NbO2 (P2_1/c), at 300 K
functional: r2SCAN
lattice thermal conductivity along the a axis within a single 100 nm grain: 6.1 W/(m K)
single-grain lattice thermal conductivity κl (b axis, 100 nm grain): 5.8 W/(m K)
c-axis lattice thermal conductivity of a single 100 nm grain: 6.3 W/(m K)

Ca2Nb2O7 (Cmc2_1)
functional: r2SCAN
spontaneous polarization Ps: 35.6 μC cm⁻²
upper limit of the energy barrier to polarisation reversal: 25.5 meV per atom
upper bound to the double-well depth of the polar distortion: 25.5 meV per atom
upper bound on the ideal switching field: 13.5 MV/cm
excess energy of the non-polar reference phase over the polar crystal: 25.5 meV per atom

Cu2AlBSe4 (I-4)
functional: r2SCAN
εs: 9.5

Ta2Co2AlSb (I-42d)
functional: r2SCAN
phonon cut-off frequency ν_max: 361 cm^-1
zone-center wavenumber νLO of the highest longitudinal mode: 359 cm^-1
mean vibrational frequency: 213 cm^-1
Debye temperature from the first moment of the phonon density of states: 409 K
width of the largest phonon bandgap: 0 cm^-1
E_ZPE: 39.6 meV per atom